Task: estimate the DD-PBE0 on HSE06 geometries result for Si on Hf's site next to a vacancy of O in HfZrO4 (Pc) (polar orthorhombic phase, Hf and Zr in alternate (001) planes, charge -1, spin 1/2, on the O site with 2 Hf and 1 Zr at a mean 2.11 Å, about C1 symmetry, nucleus: Zr with 7 O at 2.09 to 2.29 Å, 3.12 Å from the atom with the most spin) (remark: the isotropic part lacks core polarization).
Answer: ⁹¹Zr anisotropic hyperfine coupling constant b (A∥ = a + 2b) -4.07 MHz

Q: What does HSE give for Al on Zr's site next to a vacancy of O in monoclinic ZrO2 (P21/c) (charge 0, spin 1/2, on the O site with 3 Zr at a mean 2.09 Å, about C1 symmetry, nucleus: Zr with 6 O at 2.04 to 2.29 Å, 3.45 Å from the atom with the most spin) (remark: hardly checked against measurements for such a metal; the orbital term is left out, and may be large; the isotropic part lacks core polarization)?
A: The ⁹¹Zr anisotropic hyperfine coupling constant b (A∥ = a + 2b) is -11.2 MHz.